Computed values

Task: estimate the PBEsol result for Zr2GeSi3N8 (Pm) (remark: doubtful).
Answer: mean electron effective mass 0.93 m_e

Q: What does PBE give for the (110) surface of NiFe (P4/nmm) (7.0 Å film)?
A: The net magnetic moment is 1.7 μB/atom.